| Formula | Functional | Ru–O bond length in the adsorbate [angstrom] |
|---|---|---|
| RuHOF$_{3}$* on Ru(0001) | rev-vdW-DF2 | 2.06 |